Computed values

[r²SCAN] GeSiCSn (P3m1, no. 156): formation enthalpy = 0.4 eV per atom